Simulation summary

Compound & Symmetry & System & Theory & Result \\
\hline
Cu1 In1 Ni1 & P3m1 & - & DFT (PBEsol) & lattice constant a 2.939 Å; lattice constant c 11.69 Å; density 9.000 g/cm³; mean distance to the nearest neighbour 2.536 Å \\
O5 Ti1 W1 & Pm & under 7.5 GPa & DFT (PBEsol) & lattice constant a 6.058 Å; lattice constant b 3.671 Å; lattice constant c 7.155 Å; density 6.511 g/cm³; mean distance to the nearest neighbour 1.851 Å; shortest distance from W to its first shell of neighbours 1.777 Å \\